Calculated properties

Q: What does GFN1-xTB (tight binding) give for NbWSSe3 (P3m1) (+2% biaxial strain in the (0001) plane) (remark: doubtful: it relaxed to a cell whose proportions differ from the given one's by over 8%)?
A: The volume per atom is 18.5 Å³ per atom.